crystal & case & method & remark & +1/0 CTL referenced to the 4H-SiC VBM [eV] & energy of the 4H-SiC CBM above the +1/0 transition level [eV] & thermodynamic transition level ε(+1/0) relative to the valence band maximum of amorphous SiO2 [eV] & trap depth below the conduction band of amorphous SiO2, +1/0 transition [eV] & 0/-1 CTL referenced to the 4H-SiC VBM [eV] & energy of the 4H-SiC CBM above the 0/-1 transition level [eV] \\
\hline
H interstitial near the interface of SiO2 on the (0001) and (000-1) faces of 4H-SiC, model 3 & 1.4 Å into the amorphous SiO2 from interface 1, the Si face, (0001), of 4H-SiC against SiO2, bonded to 1 C at charge +1, bonded to 1 C at charge -1 & HSE & one site in one model; its rebonding leaves an atom further out short of a bond; this method missed its lab check & 1.74 & 1.40 & 4.30 & 3.17 & 2.77 & 0.37 \\